DFT results

Within PET-MAD-S 1.6 (machine-learned potential), AuPd$_{2}$Zn$_{3}$ in P4/mmm (at 2.5 gigapascals) (remark: without LO-TO splitting) is found to have a highest optical phonon frequency at Γ of 203 cm-1.

BaBi$_{2}$HfO$_{8}$ in C2/m was studied in MACE-MPA-0 (machine-learned potential) (remark: without LO-TO splitting), where its highest optical phonon frequency at Γ equals 638 cm-1.

CaCo$_{2}$Ge$_{2}$ in I4/mmm was studied in MACE-MPA-0 (machine-learned potential) (remark: without LO-TO splitting), where its highest optical phonon frequency at Γ equals 263 cm-1.

Cs2BaSn2Te4 in C2/m was studied in r²SCAN (remark: without LO-TO splitting), where its highest optical phonon frequency at Γ equals 160 cm-1.